First-principles data

crystal, space group, system, functional, incompressibility [GPa]
Y2Sn3Si2, C2/m, -, PBEsol, 68
MnFe8Co3Pt4, P4mm, -, PET-OMat-S (machine-learned potential), 193
Ca2Ag2GaSn3, Cm, external pressure of 0.5 GPa, r2SCAN, 58
ZnGd3O, R-3m, keeping the MgGd3O lattice, PBEsol, 60
Ba5As2OTe, P4/mmm, keeping the Ba5Sb2OTe lattice, HSE06, 27
Mo2CrPtN, P4/mmm, -, MACE-MPA-0 (machine-learned potential), 279
Ta4ZnPbC2, P-6m2, -, PET-OMAD-S (machine-learned potential), 167
Pt2AgIn4, R-3m, -, HSE06, 76
In2ScN3, P3m1, -, PET-OMat-S (machine-learned potential), 126
ScGaO3, C2/c, -, SevenNet-l3i5 (machine-learned potential), 148
Mo4W5, P-3m1, -, PBEsol, 307
ordered SrAuIn0.5Ga2.5, C2, keeping the Sr2Zn2InGa5 lattice, PBEsol, 77
ordered In0.5Ga0.5Te, I4/mcm, -, PBEsol, 29
SrGeV2O8, P-3, -, PET-MAD-S 1.6+D3(BJ) (machine-learned potential), 35
ScRh, P4/mmm, -, HSE06, 153
NaSrSbCl6, P312, -, PBEsol, 18
Ti2PtNiSi2, R3m, -, PET-OMat-S (machine-learned potential), 163
Mg3Hg3Se5Te, P3m1, keeping the Cd3Hg3Se5Te lattice, r2SCAN, 39
KHfTe2, R3m, -, PBEsol, 38
C2Cl4N3As, Cmcm, -, rVV10, 14
RaSiCl6, R-3, -, PET-MAD-S 1.6 (machine-learned potential), 21
BaRuN3, Cmcm, -, MACE-MPA-0 (machine-learned potential), 76
SrCo2GeP, Cm, -, MACE-MPA-0 (machine-learned potential), 68
CoPtSi, P4/nmm, -, PBEsol, 244